{"formula": "YLuInF7", "sg": "Amm2, no. 38", "xc": "optB88-vdW", "electron effective mass [m_e]": 0.99}